Calculations on Ba₃InO (barium indium oxide) in Pm3̄m, No. 221 with DFT-HSE06 (remark: doubtful: it includes the strain energy of another functional's geometry) yield an E_f of -1.26 eV atom⁻¹.
With RPA@r2SCAN, we obtain for the Cu-Cd compound Cu₃Cd in Pm3̄m, No. 221 an E_f of 0.01 eV atom⁻¹.
With MACE-MPA-0 (machine-learned potential), we obtain for AgAl₂S₃I in Cm, No. 8 an E_f of -0.83 eV atom⁻¹.
With PET-OMAD-S+D3(BJ) (machine-learned potential), we obtain for Ga₅PAs₄ in I4̄m2, No. 119 an E_f of -0.29 eV atom⁻¹.
Calculations on BaSbAsO₆ in P312, No. 149 with DFT-HSE06 (remark: doubtful: it includes the strain energy of another functional's geometry) yield an E_f of -1.85 eV atom⁻¹.
With revTPSS, we obtain for BaSr₂AlO (barium strontium aluminum oxide) in P4/mmm, No. 123 an E_f of -1.12 eV atom⁻¹.
With PBEsol+SOC, we obtain for cubic GeTe in Fm3̄m, No. 225 an E_f of -0.09 eV atom⁻¹. Experimentally, GeTe (R3m) has a formation enthalpy of -7.8 kcal/mol (298 K).
With DFT-PBEsol, we obtain for MgCd₂ZnS₃O in Pm, No. 6 an E_f of -1.00 eV atom⁻¹.
With AM05, we obtain for the W-Ni-Zn compound WNi₃Zn₂ in P4/mmm, No. 123 an E_f of -0.19 eV atom⁻¹.
Calculations on Pb2Cd2S3Te in R3m with AM05 yield an E_f of -0.40 eV atom⁻¹.
Calculations on Hf₂AlSiGe in Imm2, No. 44 with RPA@r2SCAN yield an E_f of -0.53 eV atom⁻¹.
With DFT-PBEsol, we obtain for ZrWSn₂Se₃S₅ in P1, No. 1 an E_f of -0.64 eV atom⁻¹.